Simulation summary

stannite SnCdCu₂Se₄ [#121], N_Se center, 1 out of 16 | rev-vdW-DF2 | computed energy gap between occupied and unoccupied states 0.000 eV
Al₆GaAs₆Sb [#160] | DFT-PBEsol | computed energy gap between occupied and unoccupied states 0.161 eV